Simulation summary

1. C4Cl6 (space group C2/m), at 6 GPa: LDA hole mass (harmonic mean over directions) 1.110 m_e
2. C14H14N4O6 (space group P-1), at 1.5 GPa: GLLB-SC (remark: doubtful) hole mass (harmonic mean over directions) 7.451 m_e
3. Al2Ti2O7 (space group C2/c), at 6 GPa: TPSS electron effective mass 2.27 electron masses
4. CaIrP (space group Pmc2_1): HSE03 density of states within about 0.4 eV of the Fermi level 0.472 states/eV per atom
5. Hf3S5Te (space group P3m1): r2SCAN+D3(BJ) (remark: doubtful) lattice constant c 18.14 Å
6. Mg4Zn4S7Se (space group P3m1), +1.5% biaxial strain in the (10-10) plane: HSE06 calculated band gap 2.93 eV
7. Fe3PdTe8 (space group C2/m): MACE-MPA-0 (machine-learned potential) lowest optical phonon at the zone centre (negative if imaginary) 45.05 cm⁻¹
8. Al4InGaP4As2 (space group Cm), +3% uniaxial strain along [001]: r²SCAN longest distance from Al to its first shell of neighbours 2.510 Å, mean transverse strain -0.704 %
9. HfZrW2C4 (space group P2/m): optB88-vdW density of states within about 0.2 eV of the Fermi level 0.282 states/eV per atom
10. Na5CuN2 (space group I4/mmm), +1% uniaxial strain along [001], other dimensions held: r²SCAN mean distance to the nearest neighbour 2.170 Å, shortest distance from Na to its first shell of neighbours 2.269 Å, longest distance from Na to its first shell of neighbours 2.381 Å
11. Sr5Bi2OSe (space group P4/mmm): HSE06 formation energy -1.71 eV per atom
12. CaBi2O6 (space group P-31m), +1% biaxial strain in the (10-10) plane, other dimensions held: PET-MAD-S 1.6+D3(BJ) (machine-learned potential) energy relative to the unstrained cell 1.835 meV/atom, mean in-plane stress, positive in tension 1.963 GPa
13. Ir7Ag (space group Fm-3m): LDA (VWN) density of states within about 0.2 eV of the Fermi level 1.360 states/eV per atom
14. 4H-zinc sulfide (space group P6_3mc), +1% biaxial strain in the (11-20) plane, other dimensions held: G0W0+BSE median energy of the optical transitions 6.096 eV
15. MgNbO3 (space group Cmcm): r²SCAN density of states within about 0.2 eV of the Fermi level 0.155 states/eV per atom
16. ScPd2Sb (space group Fm-3m): rSCAN calculated band gap 0.00 eV
17. Heusler TiCo2Sn (space group Fm-3m), +1.5% biaxial strain in the (110) plane: LDA (remark: doubtful) energy relative to the unstrained cell 5.486 meV/atom, mean in-plane stress, positive in tension 4.100 GPa
18. LuMn6Se8 (space group Fm-3m), +2% uniaxial strain along [111]: r²SCAN (remark: not the ground state) volume 30.9 Å³ per atom
19. UIr3B2 (space group P6/mmm), +0.5% uniaxial strain along [0001]: PBEsol lattice constant a 5.380 Å, lattice constant c 3.158 Å, density 17.54 g/cm³, mean distance to the nearest neighbour 2.364 Å, shortest distance from U to its first shell of neighbours 3.106 Å, longest distance from U to its first shell of neighbours 3.158 Å; vs measured: unstrained UIr3B2 (CeCo3B2 type, P6/mmm): a = 5.369, c = 3.181 Å
20. Cs2PoI6 (space group Fm-3m), +1.5% biaxial strain in the (110) plane: r²SCAN calculated smallest direct gap 2.092 eV
21. Li2GeF6 (space group P321): HSE06 (remark: doubtful: it includes the strain energy of another functional's geometry) formation energy -2.86 eV per atom
22. BaAuSn (space group P63/mmc): PBEsol volume 30.7 Å³ per atom
23. TaMnIr2 (space group Pmmm), at 6 GPa: PBEsol (remark: not the ground state) lattice constant a 3.741 Å, lattice constant b 3.845 Å, lattice constant c 3.857 Å, density 18.57 g/cm³, mean distance to the nearest neighbour 2.682 Å, shortest distance from Mn to its first shell of neighbours 2.682 Å
24. Mg4ZnS4Se (space group R3m): r2SCAN+rVV10 (remark: doubtful: it includes the strain energy of another functional's geometry) formation energy -1.51 eV per atom